DFT results

AgCs$_2$Br [R3m] / MACE-MPA-0 (machine-learned potential) / isotropic shear modulus μ (Hill approximation) 2.74 GPa / Hill-averaged Young's modulus 7.26 GPa / elastic constant C$_{11}$ 8.14 GPa / elastic constant C$_{12}$ 4.47 GPa / elastic constant C$_{13}$ 6.41 GPa / elastic constant C$_{33}$ 15.34 GPa
Ga$_3$PtMg$_3$Ge$_2$ [P-62m] / PET-OMAD-S (machine-learned potential) / isotropic shear modulus μ (Hill approximation) 30.37 GPa / Hill-averaged Young's modulus 80.70 GPa / elastic constant C$_{11}$ 115.7 GPa / elastic constant C$_{12}$ 60.95 GPa / elastic constant C$_{13}$ 57.47 GPa / elastic constant C$_{33}$ 122.6 GPa
NbHfN [Pmn2$_1$] / MACE-MPA-0 (machine-learned potential) / isotropic shear modulus μ (Hill approximation) 103.9 GPa / Hill-averaged Young's modulus 269.0 GPa / ν$_H$ 0.294 / polycrystalline longitudinal elastic wave velocity v$_l$ 5.728 km s⁻¹ / v$_t$ (polycrystal) 3.092 km s⁻¹ / θ$_D$ from elastic constants 421.0 K
Al$_5$Ni [C2/m] / EAM (force field) / isotropic shear modulus μ (Hill approximation) 37.91 GPa / Hill-averaged Young's modulus 100.0 GPa / ν$_H$ 0.319 / polycrystalline longitudinal elastic wave velocity v$_l$ 6.478 km s⁻¹ / v$_t$ (polycrystal) 3.340 km s⁻¹ / θ$_D$ from elastic constants 444.0 K
CaLaPd6Au4 [Immm] / MACE-MPA-0 (machine-learned potential) / isotropic shear modulus μ (Hill approximation) 41.99 GPa / Hill-averaged Young's modulus 111.5 GPa / ν$_H$ 0.327 / polycrystalline longitudinal elastic wave velocity v$_l$ 3.818 km s⁻¹ / v$_t$ (polycrystal) 1.934 km s⁻¹ / θ$_D$ from elastic constants 238.6 K
Mn3Pb [P63/mmc] / PET-OMat-S (machine-learned potential) / isotropic shear modulus μ (Hill approximation) 63.01 GPa / Hill-averaged Young's modulus 167.6 GPa / elastic constant C$_{11}$ 204.0 GPa / elastic constant C$_{12}$ 119.4 GPa / elastic constant C$_{13}$ 119.8 GPa / elastic constant C$_{33}$ 424.2 GPa
WTiS2Se2 [P-6m2] / HSE06+D3(BJ) / isotropic shear modulus μ (Hill approximation) 39.94 GPa / Hill-averaged Young's modulus 99.17 GPa / elastic constant C$_{11}$ 203.3 GPa / elastic constant C$_{12}$ 61.37 GPa / elastic constant C$_{13}$ 11.62 GPa / elastic constant C$_{33}$ 79.44 GPa
Sn$_2$Ge$_3$Se$_2$Te$_3$ [R3m] / PET-OMat-S (machine-learned potential) / isotropic shear modulus μ (Hill approximation) 16.49 GPa / Hill-averaged Young's modulus 41.90 GPa / elastic constant C$_{11}$ 67.29 GPa / elastic constant C$_{12}$ 19.65 GPa / elastic constant C$_{13}$ 19.67 GPa / elastic constant C$_{33}$ 34.68 GPa
Rb4Li2BiSb [Amm2] / SevenNet-0+D3(BJ) (machine-learned potential) / isotropic shear modulus μ (Hill approximation) 6.32 GPa / Hill-averaged Young's modulus 16.29 GPa / maximum zone-centre phonon frequency ω$_{max}$ of the modelled cell 325.9 cm-1 / formation energy referenced to the Cmcm phases of Rb$_2$LiBi and Rb$_2$LiSb 2.087 meV per atom / ν$_H$ 0.288 / polycrystalline longitudinal elastic wave velocity v$_l$ 2.417 km s⁻¹
Pb3Zn2Te5 [C2/m] / PET-OMAD-S (machine-learned potential) / isotropic shear modulus μ (Hill approximation) 12.47 GPa / Hill-averaged Young's modulus 33.93 GPa / ν$_H$ 0.361 / polycrystalline longitudinal elastic wave velocity v$_l$ 2.673 km s⁻¹ / v$_t$ (polycrystal) 1.248 km s⁻¹ / θ$_D$ from elastic constants 136.4 K
Ni$_2$CuSi [P4/mmm] / MACE-MPA-0 (machine-learned potential) / isotropic shear modulus μ (Hill approximation) 75.64 GPa / Hill-averaged Young's modulus 200.2 GPa / maximum zone-centre phonon frequency ω$_{max}$ of the modelled cell 290.9 cm-1 / ν$_H$ 0.323 / polycrystalline longitudinal elastic wave velocity v$_l$ 6.084 km s⁻¹ / v$_t$ (polycrystal) 3.110 km s⁻¹
In$_4$ScLa [P6/mmm] / SevenNet-0 (machine-learned potential) / isotropic shear modulus μ (Hill approximation) 8.66 GPa / Hill-averaged Young's modulus 24.54 GPa / elastic constant C$_{11}$ 70.34 GPa / elastic constant C$_{12}$ 59.31 GPa / elastic constant C$_{13}$ 40.42 GPa / elastic constant C$_{33}$ 49.12 GPa
low-cristobalite GaPO$_4$ / GGA-PBEsol / isotropic shear modulus μ (Hill approximation) 23.88 GPa / Hill-averaged Young's modulus 48.71 GPa / ν$_H$ 0.020 / polycrystalline longitudinal elastic wave velocity v$_l$ 3.906 km s⁻¹ / v$_t$ (polycrystal) 2.734 km s⁻¹
Cd$_2$BaK$_2$O$_4$ [C2/m] / MACE-MPA-0+D3(BJ) (machine-learned potential) / isotropic shear modulus μ (Hill approximation) 22.41 GPa / Hill-averaged Young's modulus 57.38 GPa / ν$_H$ 0.280 / polycrystalline longitudinal elastic wave velocity v$_l$ 4.006 km s⁻¹ / v$_t$ (polycrystal) 2.213 km s⁻¹ / θ$_D$ from elastic constants 269.0 K
Cu$_2$BeGeTe$_4$ [I-42m] / PET-OMAD-S (machine-learned potential) / isotropic shear modulus μ (Hill approximation) 24.81 GPa / Hill-averaged Young's modulus 64.91 GPa / elastic constant C$_{11}$ 78.09 GPa / elastic constant C$_{12}$ 44.75 GPa / elastic constant C$_{13}$ 45.92 GPa / elastic constant C$_{33}$ 78.04 GPa
InGa2Sb3 [Imm2] / PET-OMAD-S (machine-learned potential) / isotropic shear modulus μ (Hill approximation) 22.60 GPa / Hill-averaged Young's modulus 58.14 GPa / ν$_H$ 0.286 / empirically predicted hardness H$_V$ 3.412 GPa / polycrystalline longitudinal elastic wave velocity v$_l$ 3.661 km s⁻¹ / v$_t$ (polycrystal) 2.003 km s⁻¹
B5N4Sb [I-4] / PET-MAD-S 1.6+D3(BJ) (machine-learned potential) / isotropic shear modulus μ (Hill approximation) 165.7 GPa / Hill-averaged Young's modulus 390.0 GPa / elastic constant C$_{11}$ 443.9 GPa / elastic constant C$_{12}$ -9.85 GPa / elastic constant C$_{13}$ 121.2 GPa / elastic constant C$_{33}$ 491.2 GPa
SnNiLuLi [F-43m] / SevenNet-l3i5 (machine-learned potential) / isotropic shear modulus μ (Hill approximation) 39.99 GPa / Hill-averaged Young's modulus 105.3 GPa / elastic constant C$_{11}$ 131.6 GPa / elastic constant C$_{12}$ 77.75 GPa / elastic constant C$_{44}$ 52.17 GPa / ν$_H$ 0.317
Ba2SrCaBi2Br2 [R3m] / GGA-PBEsol / isotropic shear modulus μ (Hill approximation) 11.53 GPa / Hill-averaged Young's modulus 30.37 GPa / maximum zone-centre phonon frequency ω$_{max}$ of the modelled cell 150.7 cm-1 / formation energy referenced to the R-3m phases of BaCaBiBr and BaSrBiBr 5.549 meV per atom / ν$_H$ 0.317 / polycrystalline longitudinal elastic wave velocity v$_l$ 2.887 km s⁻¹
LiInO2 [P3m1] / PET-OMAD-S (machine-learned potential) / isotropic shear modulus μ (Hill approximation) 39.39 GPa / Hill-averaged Young's modulus 104.7 GPa / elastic constant C$_{11}$ 210.0 GPa / elastic constant C$_{12}$ 82.41 GPa / elastic constant C$_{13}$ 46.61 GPa / elastic constant C$_{33}$ 162.1 GPa
ZnInTi$_2$ [P4/mmm] / PET-OMat-S (machine-learned potential) / isotropic shear modulus μ (Hill approximation) 50.42 GPa / Hill-averaged Young's modulus 129.2 GPa / elastic constant C$_{11}$ 150.5 GPa / elastic constant C$_{12}$ 68.74 GPa / elastic constant C$_{13}$ 77.84 GPa / elastic constant C$_{33}$ 135.5 GPa
K2MgCdP2 [P-4m2] / PET-OMAD-S (machine-learned potential) / isotropic shear modulus μ (Hill approximation) 20.67 GPa / Hill-averaged Young's modulus 50.83 GPa / elastic constant C$_{11}$ 77.82 GPa / elastic constant C$_{12}$ 11.01 GPa / elastic constant C$_{13}$ 16.25 GPa / elastic constant C$_{33}$ 45.74 GPa
Mg$_4$NaSb$_3$ [R-3m] / PET-MAD-S 1.6+D3(BJ) (machine-learned potential) / isotropic shear modulus μ (Hill approximation) 23.28 GPa / Hill-averaged Young's modulus 56.33 GPa / elastic constant C$_{11}$ 73.46 GPa / elastic constant C$_{12}$ 26.84 GPa / elastic constant C$_{13}$ 11.34 GPa / elastic constant C$_{33}$ 53.16 GPa
Al$_2$PtCa [R3m] / PET-OMat-S (machine-learned potential) / isotropic shear modulus μ (Hill approximation) 35.68 GPa / Hill-averaged Young's modulus 90.57 GPa / elastic constant C$_{11}$ 154.0 GPa / elastic constant C$_{12}$ 66.49 GPa / elastic constant C$_{13}$ 29.00 GPa / elastic constant C$_{33}$ 79.23 GPa